compound & case & functional & remark & potential energy increase ΔU with respect to the ideal lattice after 311.69 fs [eV] & potential energy increase ΔU with respect to the ideal lattice after 469.18 fs [eV] \\
\hline
InGaZnO$_{4}$ (IGZO) & primary O recoil, layered Ga/Zn-ordered phase, axes b < a < c, first shell 2 Ga and 2 Zn, N = 182, 0 K, initial velocity along [1 -0.3 -0.75], 42° from the nearest neighbour bond, O atom 2.6 Å along the track at 0.3 Å impact parameter, one trajectory, recoil energy 24.8 eV & r²SCAN molecular dynamics & may be off, as a trajectory didn't conserve energy well; may depend on the k-points and the cell's size & 12.95 & 11.13 \\